Computed values

ordered In0.5Ga0.25Al0.25P [#156] / PBEsol / formation energy -0.32 eV per atom
Al<sub>2</sub>InLa<sub>2</sub>Sb [Imm2, #44] / PET-OMat-S (machine-learned potential) / formation energy -0.55 eV per atom
Al<sub>2</sub>In<sub>3</sub>P<sub>2</sub>As<sub>3</sub> [R3m, #160] / r2SCAN / formation energy -0.47 eV per atom
MgScGaO4 [Imma] / LDA (remark: doubtful: it includes the strain energy of another functional's geometry) / formation energy -3.03 eV per atom
W<sub>2</sub>NbTa<sub>2</sub>C<sub>5</sub> [R-3m, #166] / PET-MAD-S 1.6 (machine-learned potential) / formation energy -0.34 eV per atom
YGe<sub>2</sub>TaO<sub>8</sub> [I-4m2, #119] / r2SCAN+rVV10 (remark: doubtful: it includes the strain energy of another functional's geometry) / formation energy -2.66 eV per atom
NbBiLi<sub>2</sub>O<sub>6</sub> [R-3, #148] / PBE / formation energy -1.84 eV per atom
W<sub>2</sub>SSe<sub>3</sub> [Pmn2<sub>1</sub>, #31] / LDA (remark: doubtful: it includes the strain energy of another functional's geometry) / formation energy -0.71 eV per atom
HfRuSi [F-43m] / PBEsol / formation energy -0.42 eV per atom
ReW<sub>2</sub>Ta [F-43m, #216] / PBEsol / formation energy -0.14 eV per atom
SrAg4SnO4 [C2] / MACE-MPA-0 (machine-learned potential) / formation energy -0.99 eV per atom
Ga<sub>5</sub>P<sub>3</sub>As<sub>2</sub> [R3m, #160] / PBE / formation energy -0.39 eV per atom
Hg<sub>2</sub>ClI [I4mm, #107] / rev-vdW-DF2 / formation energy -0.53 eV per atom
AlLa<sub>3</sub>O<sub>6</sub> [Pm, #6] / PBEsol (remark: doubtful: it relaxed to a cell whose proportions differ from the given one's by over 8%) / formation energy -3.34 eV per atom
NiCoScY [Pmc2<sub>1</sub>, #26] / PW91 (remark: doubtful: it includes the strain energy of another functional's geometry) / formation energy -0.35 eV per atom
LaBiAl2O6 [P4/nbm] / r2SCAN+D3(BJ) / formation energy -2.98 eV per atom